DFT results

barium lanthanum oxide BaLaO (P4/nmm) by r2SCAN+rVV10 -> elongation of the equilibrium shape 1, flatness of the equilibrium shape 1.23, share of the equilibrium shape on its main form of face 46 %, mean surface energy of the equilibrium shape 0.53 J/m², formation energy of a 5 nm particle -1.869 eV per atom, sphericity of the equilibrium shape 0.93
η-Hf3N2 by r2SCAN+rVV10 -> elongation of the equilibrium shape 1.08, flatness of the equilibrium shape 1, share of the equilibrium shape on its main form of face 85.1 %, mean surface energy of the equilibrium shape 2.19 J/m², formation energy of a 5 nm particle -1.414 eV per atom, sphericity of the equilibrium shape 0.85
gadolinium aluminum oxide Gd3AlO (Pm-3m) by DFT-r2SCAN -> elongation of the equilibrium shape 1, flatness of the equilibrium shape 1, share of the equilibrium shape on its main form of face 40 %, mean surface energy of the equilibrium shape 1.119 J/m², formation energy of a 5 nm particle -1.235 eV per atom, sphericity of the equilibrium shape 0.95
ilmenite-type zinc metagermanate by DFT-r2SCAN -> elongation of the equilibrium shape 1, flatness of the equilibrium shape 1.94, share of the equilibrium shape on its main form of face 35 %, mean surface energy of the equilibrium shape 0.986 J/m², formation energy of a 5 nm particle -1.672 eV per atom, sphericity of the equilibrium shape 0.86
Zr-Nb compound ZrNb3 (Immm) by DFT-r2SCAN -> elongation of the equilibrium shape 1, flatness of the equilibrium shape 1.013, mean surface energy of the equilibrium shape 1.99 J/m², formation energy of a 5 nm particle 0.369 eV per atom, sphericity of the equilibrium shape 0.96
dysprosium zirconium antimonide DyZrSb (I4/mmm) by DFT-r2SCAN -> elongation of the equilibrium shape 1, flatness of the equilibrium shape 1.273, share of the equilibrium shape on its main form of face 51 %, mean surface energy of the equilibrium shape 1.11 J/m², formation energy of a 5 nm particle -0.704 eV per atom, sphericity of the equilibrium shape 0.91
Ti4V3 (P21/m) by DFT-r2SCAN -> elongation of the equilibrium shape 1.03, flatness of the equilibrium shape 1.02, share of the equilibrium shape on its main form of face 19.8 %, mean surface energy of the equilibrium shape 2.10 J/m², formation energy of a 5 nm particle 0.264 eV per atom, sphericity of the equilibrium shape 0.96
Ir-Be compound IrBe (Pm-3m) by DFT-r2SCAN -> elongation of the equilibrium shape 1, flatness of the equilibrium shape 1, mean surface energy of the equilibrium shape 2.747 J/m², formation energy of a 5 nm particle -0.353 eV per atom, sphericity of the equilibrium shape 0.97
Sr-Ag-Al compound SrAg8Al4 (I4/mmm) by r2SCAN+rVV10 -> elongation of the equilibrium shape 1, flatness of the equilibrium shape 1.04, share of the equilibrium shape on its main form of face 25 %, mean surface energy of the equilibrium shape 1.23 J/m², formation energy of a 5 nm particle 0.000 eV per atom, sphericity of the equilibrium shape 0.97
Cu2HgSnTe3S (Cm) by r2SCAN+rVV10 -> elongation of the equilibrium shape 1.02, flatness of the equilibrium shape 1.07, share of the equilibrium shape on its main form of face 15 %, mean surface energy of the equilibrium shape 0.461 J/m², formation energy of a 5 nm particle -0.104 eV per atom, sphericity of the equilibrium shape 0.96
1T'-tantalum(IV) telluride by r2SCAN+D4 -> elongation of the equilibrium shape 1.04, flatness of the equilibrium shape 2.53, share of the equilibrium shape on its main form of face 50 %, mean surface energy of the equilibrium shape 0.31 J/m², formation energy of a 5 nm particle -0.350 eV per atom, sphericity of the equilibrium shape 0.77
La-Mg-Ga compound LaMgGa4 (P6/mmm) by r2SCAN+rVV10 -> elongation of the equilibrium shape 1, flatness of the equilibrium shape 1.13, share of the equilibrium shape on its main form of face 47 %, mean surface energy of the equilibrium shape 1.042 J/m², formation energy of a 5 nm particle -0.342 eV per atom, sphericity of the equilibrium shape 0.97